Computed values

* Ba2CaSnSeS3 (Pm): PET-MAD-S 1.6 (machine-learned potential) largest normal-mode wavenumber at the simulation cell's Brillouin-zone center 225.3 cm⁻¹
* CsKMg$_{2}$As$_{2}$ (P4mm, #99): HSE06 largest normal-mode wavenumber at the simulation cell's Brillouin-zone center 317.8 cm⁻¹
* InGa$_{3}$As$_{4}$ (Amm2, #38): PBEsol largest normal-mode wavenumber at the simulation cell's Brillouin-zone center 267.9 cm⁻¹, ΔH$_{mix}$ relative to InAs (P42/mnm) and GaAs (P42/mnm) 17.27 meV/atom
* AlSnGe$_{2}$C$_{3}$N (Pm, #6): PET-OMat-S (machine-learned potential) largest normal-mode wavenumber at the simulation cell's Brillouin-zone center 754.5 cm⁻¹, ΔH$_{mix}$ relative to AlSn$_{3}$C$_{3}$N (Pm) and AlGe$_{3}$C$_{3}$N (Pm) 46.70 meV/atom
* gamma′-Ni$_{3}$Ga: HSE06 (remark: doubtful) largest normal-mode wavenumber at the simulation cell's Brillouin-zone center 289.4 cm⁻¹
* AuAlS2 (I-42d): PET-MAD-S 1.6 (machine-learned potential) largest normal-mode wavenumber at the simulation cell's Brillouin-zone center 437.9 cm⁻¹
* GaSc$_{3}$AlN$_{5}$ (P1, #1): r2SCAN largest normal-mode wavenumber at the simulation cell's Brillouin-zone center 651.5 cm⁻¹, ΔH$_{mix}$ relative to GaAl$_{4}$N$_{5}$ (I$\bar{4}$) and GaSc$_{4}$N$_{5}$ (I$\bar{4}$) 35.45 meV/atom
* Be3SO2 (Cmc21): r2SCAN largest normal-mode wavenumber at the simulation cell's Brillouin-zone center 762.7 cm⁻¹, ΔH$_{mix}$ relative to BeO (P63mc) and BeS (P63mc) 216.3 meV/atom
* Na2LiWO3F3 (R3): r2SCAN largest normal-mode wavenumber at the simulation cell's Brillouin-zone center 944.2 cm⁻¹
* FeAsTe (P2$_{1}$/c, #14): PBEsol largest normal-mode wavenumber at the simulation cell's Brillouin-zone center 332.5 cm⁻¹
* AlGa3P2AsSb (Pmm2): HSE06 largest normal-mode wavenumber at the simulation cell's Brillouin-zone center 406.7 cm⁻¹, ΔH$_{mix}$ relative to Ga$_{4}$P$_{2}$AsSb (Pmm2) and Al$_{4}$P$_{2}$AsSb (Pmm2) -6.302 meV/atom
* Y$_{4}$S$_{4}$TeSe (C2/m, #12): HSE06 largest normal-mode wavenumber at the simulation cell's Brillouin-zone center 320.7 cm⁻¹, ΔH$_{mix}$ relative to Y$_{2}$S$_{2}$Se (Immm) and Y$_{2}$S$_{2}$Te (Immm) 11.56 meV/atom
* Ba$_{4}$Ge$_{2}$SeS$_{7}$ (P1, #1): PBEsol largest normal-mode wavenumber at the simulation cell's Brillouin-zone center 395.5 cm⁻¹
* Cs$_{2}$NaInBr$_{2}$Cl$_{4}$ (I4/mmm, #139): PBEsol largest normal-mode wavenumber at the simulation cell's Brillouin-zone center 258.1 cm⁻¹
* half-Heusler HfRhAs (F$\bar{4}$3m, #216): PET-OMAD-S (machine-learned potential) largest normal-mode wavenumber at the simulation cell's Brillouin-zone center 216.2 cm⁻¹
* SrGa2Te4 (I422): r2SCAN+D3(BJ) largest normal-mode wavenumber at the simulation cell's Brillouin-zone center 236.9 cm⁻¹